First-principles data

With r2SCAN, we obtain for ordered CrSn0.5Ge0.5 (space group P-3m1) a V/N of 20.8 Å³ per atom.

With r2SCAN+rVV10, we obtain for SiSe (space group F222) a V/N of 24.9 Å³ per atom.

Calculations on Y2GeTe4 (space group C222) with r2SCAN+rVV10 yield a V/N of 32.8 Å³ per atom.

With r2SCAN+U, we obtain for MgMn2MoO6 (space group Ibca) a V/N of 11.2 Å³ per atom.

Calculations on YCu3Ge2 (space group Cmcm) with r2SCAN yield a V/N of 15.9 Å³ per atom.

With r2SCAN, we obtain for KTi22N22 (space group P4/mmm) a V/N of 10.8 Å³ per atom.

Calculations on Y2MnNi2Ge5 (space group Ibam) with r2SCAN yield a V/N of 16.8 Å³ per atom.

With r2SCAN, we obtain for W4Tc (space group P4_2/mmc) a V/N of 15.7 Å³ per atom.

With r2SCAN, we obtain for AlOsO4 (space group P2_1/c) a V/N of 9.7 Å³ per atom.

Calculations on MgGeTeO6 (space group P321) with r2SCAN+U+rVV10 yield a V/N of 10.3 Å³ per atom.

With PBEsol, we obtain for LuScTcAu (space group P4/nmm) a V/N of 18.4 Å³ per atom.

With r2SCAN+rVV10, we obtain for AlTaWO7 (space group P21/c) a V/N of 10.6 Å³ per atom.

With r2SCAN, we obtain for HoGaAl (space group Cmcm) (no spin) a V/N of 20.2 Å³ per atom.

With rev-vdW-DF2, we obtain for Bi4PoTe4Se (space group P2/m) a V/N of 34.2 Å³ per atom.

With r2SCAN, we obtain for Sr2Ge2Si (space group Cmcm) a V/N of 25.8 Å³ per atom.

Calculations on In3Ga2Sb5 (space group Cmc21) with r2SCAN+rVV10 yield a V/N of 32.0 Å³ per atom.

With r2SCAN+rVV10, we obtain for LaCo2As3 (space group P21) a V/N of 18.6 Å³ per atom.

Calculations on Cu2TiO4 (space group P-1) with r2SCAN+U+rVV10 yield a V/N of 10.5 Å³ per atom.

Calculations on InTe2 (space group C2/m) with r2SCAN+rVV10 yield a V/N of 36.9 Å³ per atom.

With r2SCAN+rVV10, we obtain for Au4S (space group R-3m) a V/N of 19.9 Å³ per atom.

Calculations on Ca2Cu2Te3 (space group C2/m) with r2SCAN yield a V/N of 27.6 Å³ per atom.

Calculations on La2Mg3N4 (space group P-3m1) with r2SCAN yield a V/N of 15.3 Å³ per atom.

With r2SCAN+rVV10, we obtain for LaYSiS5 (space group C2/c) a V/N of 24.1 Å³ per atom.

With r2SCAN, we obtain for CaRu2O5 (space group Cmc2_1) a V/N of 10.6 Å³ per atom.